Simulation summary

When AlPtLu (#62) is calculated with r2SCAN, the net magnetic moment μ is 0.00 μB per atom.